| Crystal | System | Theory | Remark | Result |
|---|---|---|---|---|
| B-Nb₂O₅ | substitutional iridium on the niobium site | HSE | - | shortest Ir–O bond length, q = +1 1.79 Å; displacement of Ir from the lattice site in charge state +1 0.17 Å; shortest Ir–O bond length, q = 0 1.78 Å; displacement of Ir from the lattice site in charge state 0 0.19 Å; shortest Ir–O bond length, q = -1 1.90 Å; displacement of Ir from the lattice site in charge state -1 0.22 Å |
| PbF₂(111) in the β phase | reaction Pb(OCH3)* + F* + CH3OH(g) → Pb(OCH3)2* + HF(g) at a top Pb atom (originally bonded to 7 F), in-plane supercell area: 1.35 nm2 | ωB97M-V//r2SCAN+rVV10 | not checked against measurements; may include a rearrangement of the surface | energy change on ligand uptake 0.66 eV |